| crystal | symmetry | system | method | remark | result | expt. |
|---|---|---|---|---|---|---|
| cubic Ru-Ni-Ga compound RuNi2Ga | Fm-3m | - | DFT (PBE) | - | density of states within about 0.2 eV of the Fermi energy 1.428 states/eV per atom; average band velocity magnitude at EF 1.668 10⁵ m/s; spin polarization near the Fermi level -45.41 %; largest single-site spin moment (m_max) 0.706 μB | - |
| rhombohedral ClNbSb | R3m | - | PBE+D3(BJ) | - | density of states within about 0.2 eV of the Fermi energy 0.510 states/eV per atom; average band velocity magnitude at EF 4.320 10⁵ m/s | - |
| rhombohedral Ta2Nb2WC5 (tantalum niobium tungsten carbide) | R-3m | - | DFT (PBE) | - | density of states within about 0.2 eV of the Fermi energy 0.371 states/eV per atom | - |
| Ga4C | P-43m | at 2 GPa | r2SCAN meta-GGA | - | density of states within about 0.2 eV of the Fermi energy 0.306 states/eV per atom | - |
| HgSe | P63/mmc | - | DFT (PBE) | - | density of states within about 0.2 eV of the Fermi energy 0.317 states/eV per atom; average band velocity magnitude at EF 5.091 10⁵ m/s | - |
| cubic Co-Fe compound CoFe | Pm-3m | +2% uniaxial strain along [111] | DFT (PBEsol) | - | density of states within about 0.2 eV of the Fermi energy 0.751 states/eV per atom; spin polarization near the Fermi level -63.60 %; largest single-site spin moment (m_max) 2.703 μB; ΔE vs. the undeformed cell 4.321 meV per atom; σ (uniaxial, tension positive) 6.442 GPa | unstrained CoFe (Pm-3m): ordered moment = 2.9 μB (for Fe, ordered alloy, neutron diffraction and magnetometer) |
| rhombohedral AlGaNSb | R3m | at 2 GPa | PBE+D4 | doubtful: the k-mesh, or the interpolation on it, may be too coarse | density of states within about 0.2 eV of the Fermi energy 0.234 states/eV per atom; average band velocity magnitude at EF 9.360 10⁵ m/s | - |
| TiTe2 (titanium telluride) | - | two-dimensional structure | RPBE | - | density of states within about 0.2 eV of the Fermi energy 0.459 states/eV per atom | - |
| ZrNb3Si4 | Pmm2 | - | DFT-LDA | - | density of states within about 0.2 eV of the Fermi energy 0.478 states/eV per atom | - |
| orthorhombic GeNi | - | -1% uniaxial strain along [010] | DFT-LDA | - | density of states within about 0.2 eV of the Fermi energy 0.264 states/eV per atom; ΔE vs. the undeformed cell 0.382 meV per atom; σ (uniaxial, tension positive) -1.136 GPa | - |
| tetragonal LaAgSb2 (lanthanum silver antimonide) | P4/nmm | - | r2SCAN meta-GGA | - | density of states within about 0.2 eV of the Fermi energy 0.236 states/eV per atom | - |
| monoclinic W3TiSi5 (tungsten titanium silicide) | Cm | - | LDA (VWN) | - | density of states within about 0.2 eV of the Fermi energy 0.224 states/eV per atom | - |
| rhombohedral AgCrTe2 (silver chromium telluride) | R3m | - | DFT (PBEsol) | - | density of states within about 0.2 eV of the Fermi energy 0.192 states/eV per atom; average band velocity magnitude at EF 2.882 10⁵ m/s; spin polarization near the Fermi level 74.73 %; largest single-site spin moment (m_max) 3.028 μB | - |
| tetragonal ThRu2Ge2 (thorium ruthenium germanide) | I4/mmm | +0.8% uniaxial strain along [110] | r2SCAN+rVV10 | - | density of states within about 0.2 eV of the Fermi energy 0.431 states/eV per atom | - |
| In2O | Pn-3m | - | DFT-LDA | - | density of states within about 0.2 eV of the Fermi energy 0.518 states/eV per atom; c44 -12.24 GPa | - |
| NaLiO4 | P2/m | - | PBE+D3(BJ) | doubtful: the average over energy may be far from the value at the Fermi level itself, and can even change the other way | density of states within about 0.2 eV of the Fermi energy 0.915 states/eV per atom | - |